a Ga dangling bond (backed by three N) near the interface of SiO2 on the polar faces of Al0.25Ga0.75N, 0.6 Å into the Al0.25Ga0.75N from interface 1, the metal face, (0001), of Al0.25Ga0.75N against SiO2, total charge 0, reaction: among the atoms of Ga• + H2O, a step that breaks Ga-O and O-H and forms Al-O, Ga-H, Ga-O and Ga-O by r2SCAN+rVV10 + transition-state theory with a kT/h prefactor (remark: one path at one site in one model; a more direct path may be much lower; may include a change elsewhere in the stack; the reactants have a lower arrangement; not checked against measurements) → log10(kf/s⁻¹) with zero-point energy correction at 125 °C -4.1, log10(kf/s⁻¹) with zero-point energy correction at 400 °C 3.1
V_O near the amorphous-Al2O3/ZnO(11-20) interface, 2.3 Å into the ZnO from interface 1, total charge 0, reaction: the O vacancy + H2 → 2 H on its cations by HISS + transition-state theory with a kT/h prefactor (remark: one path at one site in one model; more than one step, with one saddle converged; not checked against measurements) → log10(kf/s⁻¹) with zero-point energy correction at 125 °C 10.8, log10(kf/s⁻¹) with zero-point energy correction at 400 °C 11.9, log10(k_reverse [s⁻¹]) at 125 °C, incl. ZPE -7.5, log10(k_reverse [s⁻¹]) at 400 °C, incl. ZPE 1.0
a regular N atom near the interface of Si3N4 on Si(001), 2.0 Å into the amorphous Si3N4 from interface 2, total charge +1, reaction: H in a bond of the channel → H on the interface's N by HSE06 + transition-state theory with a kT/h prefactor (remark: one path at one site in one model; not checked against measurements) → log10(kf/s⁻¹) with zero-point energy correction at 125 °C -12.7, log10(kf/s⁻¹) with zero-point energy correction at 400 °C -2.0, log10(k_reverse [s⁻¹]) at 125 °C, incl. ZPE -9.0, log10(k_reverse [s⁻¹]) at 400 °C, incl. ZPE 0.2
Ge dangling bond with three Ge back-bonds in the near-interface region of Ge(001) covered by GeO2, 1.5 Å into the Ge from interface 2, total charge 0, reaction: Ge• + H2O → Ge-OH + H by LC-ωPBE + transition-state theory with a kT/h prefactor (remark: one path at one site in one model; more than one step, with one saddle converged; not checked against measurements) → log10(kf/s⁻¹) with zero-point energy correction at 125 °C -2.5, log10(kf/s⁻¹) with zero-point energy correction at 400 °C 4.0
a Ga dangling bond (backed by two As and one O) near the interface of Al2O3 on cation-terminated In0.5Ga0.5As(001), 0.5 Å into the In0.5Ga0.5As from interface 2, the lower cation-terminated (001) face of In0.5Ga0.5As against Al2O3, total charge 0, reaction: Ga• + H2S → Ga-SH + H by LC-ωPBE + transition-state theory with a kT/h prefactor (remark: one path at one site in one model; the dangling bond's spin starts on another atom; the released atom ends up bonded, not free; not checked against measurements) → log10(kf/s⁻¹) with zero-point energy correction at 125 °C 2.6, log10(kf/s⁻¹) with zero-point energy correction at 400 °C 7.0
near-interface Ga dangling bond backed by three N, SiO2 on the polar faces of GaN, 0.7 Å into the GaN from interface 1, the Ga face, (0001), of GaN against SiO2, total charge 0, reaction: among the atoms of Ga-H + H2O, a step that breaks Ga-H and O-H and forms Ga-O, Ga-H and H-H by HSE06 + transition-state theory with a kT/h prefactor (remark: one path at one site in one model; a more direct path may be much lower; not checked against measurements) → log10(kf/s⁻¹) with zero-point energy correction at 125 °C 0.7, log10(kf/s⁻¹) with zero-point energy correction at 400 °C 5.9
a Ge dangling bond (backed by two Si and one Ge) near the interface of SiO2 on relaxed Si0.5Ge0.5(001), 1.4 Å into the Si0.5Ge0.5 from interface 1, total charge 0, reaction: Ge• + H2O → Ge-OH + H by RPBE + transition-state theory with a kT/h prefactor (remark: one path at one site in one model; the released atom ends up bonded, not free; more than one step, with one saddle converged; not checked against measurements) → log10(kf/s⁻¹) with zero-point energy correction at 125 °C -2.7, log10(kf/s⁻¹) with zero-point energy correction at 400 °C 3.9, log10(k_reverse [s⁻¹]) at 125 °C, incl. ZPE 6.0, log10(k_reverse [s⁻¹]) at 400 °C, incl. ZPE 9.1
ordinary Si–N bond near the interface between the Si3N4 film and the polar surfaces of Al0.25Ga0.75N, 1.1 Å into the amorphous Si3N4 from interface 2, the N face, (000-1), of Al0.25Ga0.75N against Si3N4, total charge 0, reaction: Si-N + HF → Si-F + H-N by HISS + transition-state theory with a kT/h prefactor (remark: one path at one site in one model; the bonds that change differ from those named; may include a change elsewhere in the stack; not checked against measurements) → log10(kf/s⁻¹) with zero-point energy correction at 125 °C -25.8, log10(kf/s⁻¹) with zero-point energy correction at 400 °C -9.7, log10(k_reverse [s⁻¹]) at 125 °C, incl. ZPE -35.1, log10(k_reverse [s⁻¹]) at 400 °C, incl. ZPE -15.3
O dangling bond (backbond to one Si) near the SiO2-on-Si(110) interface, 5.7 Å into the amorphous SiO2 from interface 1, total charge 0, reaction: O-H → bare O + H on a nearby anion by r2SCAN + transition-state theory with a kT/h prefactor (remark: one path at one site in one model; not checked against measurements) → log10(kf/s⁻¹) with zero-point energy correction at 125 °C -18.0, log10(kf/s⁻¹) with zero-point energy correction at 400 °C -5.1
undercoordinated Si atom with three O neighbours near the interface of 4H-SiC/SiO2 on the polar faces of the 4H-SiC, 4.6 Å into the amorphous SiO2 from interface 1, the Si face, (0001), of 4H-SiC against SiO2, total charge 0, reaction: Si-H + H2S → Si-SH + H2 by r2SCAN+rVV10 + transition-state theory with a kT/h prefactor (remark: one path at one site in one model; an end point may not be fully relaxed; not checked against measurements) → log10(kf/s⁻¹) with zero-point energy correction at 125 °C -11.0, log10(kf/s⁻¹) with zero-point energy correction at 400 °C -1.0
O vacancy near the amorphous Al2O3/amorphous SiO2 interface, 0.5 Å into the amorphous SiO2 from interface 1, total charge 0, reaction: the O vacancy + H2 → 2 H on its cations by r2SCAN + transition-state theory with a kT/h prefactor (remark: one path at one site in one model; not checked against measurements) → log10(kf/s⁻¹) with zero-point energy correction at 125 °C -18.0, log10(kf/s⁻¹) with zero-point energy correction at 400 °C -5.2, log10(k_reverse [s⁻¹]) at 125 °C, incl. ZPE -20.5, log10(k_reverse [s⁻¹]) at 400 °C, incl. ZPE -6.6
N dangling bond with three Ga back bonds close to the interface of HfO2 on (0001) GaN, 1.1 Å into the GaN from interface 2, the N face, (000-1), of GaN against HfO2, total charge +1, reaction: N-H + H on an anion → bare N + H2 by HISS + transition-state theory with a kT/h prefactor (remark: one path at one site in one model; the bonds that change differ from those named; may include a change elsewhere in the stack; more than one step, with one saddle converged; a lower spin state wasn't relaxed; not checked against measurements) → log10(kf/s⁻¹) with zero-point energy correction at 125 °C -59.8, log10(kf/s⁻¹) with zero-point energy correction at 400 °C -29.9
near-interface Si dangling bond (back bonds: 2 N, 1 O) in Si4O5N2 on Si(001), 1.9 Å into the amorphous Si4O5N2 from interface 1, total charge 0, reaction: Si• + H2S → Si-SH + H by RPBE + transition-state theory with a kT/h prefactor (remark: one path at one site in one model; no saddle lies above both ends; not checked against measurements) → log10(kf/s⁻¹) with zero-point energy correction at 125 °C 5.9, log10(kf/s⁻¹) with zero-point energy correction at 400 °C 9.0
Si dangling bond with three Si back-bonds in the near-interface region of Si(001) covered by HfSiO4, 0.5 Å into the Si from interface 2, the lower (001) face of Si against HfSiO4, total charge 0, reaction: Si-Cl + H2O → Si-OH + HCl by HISS + transition-state theory with a kT/h prefactor (remark: one path at one site in one model; more than one step, with one saddle converged; not checked against measurements) → log10(kf/s⁻¹) with zero-point energy correction at 125 °C -3.8, log10(kf/s⁻¹) with zero-point energy correction at 400 °C 3.3
near-interfacial V_O in Si0.75Ge0.25(001)/SiO2/HfO2 (Si0.75Ge0.25 pseudomorphic to Si), 0.3 Å into the Si0.75Ge0.25 from interface 1, the upper (001) face of Si0.75Ge0.25 against SiO2, total charge 0, reaction: Si-Si + NH3 → Si-NH2 + H-Si by HISS + transition-state theory with a kT/h prefactor (remark: one path at one site in one model; the molecule starts bonded to another atom; not checked against measurements) → log10(kf/s⁻¹) with zero-point energy correction at 125 °C -35.6, log10(kf/s⁻¹) with zero-point energy correction at 400 °C -15.6
regular Si-Si bond near the SiO2/strained-Si0.75Ge0.25(001) interface (lattice-matched in plane to Si), 1.5 Å into the Si0.75Ge0.25 from interface 1, total charge 0, reaction: Si-Si + H2 → Si-H + H-Si by HISS + transition-state theory with a kT/h prefactor (remark: one path at one site in one model; not checked against measurements) → log10(kf/s⁻¹) with zero-point energy correction at 125 °C -1.7, log10(kf/s⁻¹) with zero-point energy correction at 400 °C 4.5, log10(k_reverse [s⁻¹]) at 125 °C, incl. ZPE -5.9, log10(k_reverse [s⁻¹]) at 400 °C, incl. ZPE 2.0
an O vacancy near the interface of amorphous SiO2 on monolayer MoS2, 4.5 Å into the amorphous SiO2 from interface 1, total charge 0, reaction: Si-Si + H2 → Si-H + H-Si by HISS + transition-state theory with a kT/h prefactor (remark: one path at one site in one model; may include a change elsewhere in the stack; not checked against measurements) → log10(kf/s⁻¹) with zero-point energy correction at 125 °C -24.3, log10(kf/s⁻¹) with zero-point energy correction at 400 °C -8.9, log10(k_reverse [s⁻¹]) at 125 °C, incl. ZPE -25.2, log10(k_reverse [s⁻¹]) at 400 °C, incl. ZPE -9.4
regular Al-O bonding site near the all-amorphous interface of Al2O3 on Si3N4, 1.1 Å into the amorphous Al2O3 from interface 1, total charge 0, reaction: Al-O + H2 → Al-H + H-O by RPBE + transition-state theory with a kT/h prefactor (remark: one path at one site in one model; not checked against measurements) → log10(kf/s⁻¹) with zero-point energy correction at 125 °C -7.0, log10(kf/s⁻¹) with zero-point energy correction at 400 °C 1.4, log10(k_reverse [s⁻¹]) at 125 °C, incl. ZPE 8.8, log10(k_reverse [s⁻¹]) at 400 °C, incl. ZPE 10.7
an O vacancy near the interface of amorphous La2O3 on amorphous SiO2, 6.1 Å into the amorphous La2O3 from interface 1, total charge +2, reaction: H in the O vacancy + H on a nearby anion → the vacancy + H2 by HISS + transition-state theory with a kT/h prefactor (remark: one path at one site in one model; not checked against measurements) → log10(kf/s⁻¹) with zero-point energy correction at 125 °C -3.9, log10(kf/s⁻¹) with zero-point energy correction at 400 °C 3.2
an O vacancy near the interface of amorphous HfO2 on amorphous SiO2 (model 2), 5.3 Å into the amorphous SiO2 from interface 1, total charge 0, reaction: Si-Si + H2 → Si-H + H-Si by r2SCAN + transition-state theory with a kT/h prefactor (remark: one path at one site in one model; not checked against measurements) → log10(kf/s⁻¹) with zero-point energy correction at 125 °C -10.4, log10(kf/s⁻¹) with zero-point energy correction at 400 °C -0.7, log10(k_reverse [s⁻¹]) at 125 °C, incl. ZPE -23.3, log10(k_reverse [s⁻¹]) at 400 °C, incl. ZPE -8.3
V_O defect in the vicinity of the interface between Al2O3 and the Ga-terminated (001) surface of GaSb, 0.2 Å into the amorphous Al2O3 from interface 1, the upper cation-terminated (001) face of GaSb against Al2O3, total charge +1, reaction: H in the O vacancy → the vacancy + H on a nearby anion by HSE06 + transition-state theory with a kT/h prefactor (remark: one path at one site in one model; not checked against measurements) → log10(kf/s⁻¹) with zero-point energy correction at 125 °C -9.9, log10(kf/s⁻¹) with zero-point energy correction at 400 °C -0.4
regular In-O bond near the interface of Al2O3 on In-terminated InP(001), 0.5 Å into the amorphous Al2O3 from interface 1, the upper cation-terminated (001) face of InP against Al2O3, total charge 0, reaction: In-O + H2 → In-H + H-O by RPBE + transition-state theory with a kT/h prefactor (remark: one path at one site in one model; the bonds that change differ from those named; may include a change elsewhere in the stack; not checked against measurements) → log10(kf/s⁻¹) with zero-point energy correction at 125 °C 10.6, log10(kf/s⁻¹) with zero-point energy correction at 400 °C 11.7